formula  system  theory  remark  initial-state component of the indium 3d XPS chemical shift, referenced to the defect-free host [eV]
CuAu-type InGaAs2  vacancy–zinc complex (VAs–ZnGa), In and Ga in alternate (001) planes (the real alloy is mostly random), charge +2, atom: In with 3 As at 2.57 to 2.58 Å, 3.1 Å from the defect  r2SCAN ΔSCF  such values missed their lab check, which had only other elements; one k-point can split like atoms by about 0.3 eV  1.00